Calculated properties

Compound & Space group & Method & Remark & Energy of mixing from In3GaAs4 and In3GaSb4 in the Amm2 structure [meV/atom] \\
\hline
ordered In$_{0.75}$Ga$_{0.25}$Sb$_{0.25}$As$_{0.75}$ & Pm & HISS+SOC & doubtful: the cell and its end members may not have kept one structure & 28.41 \\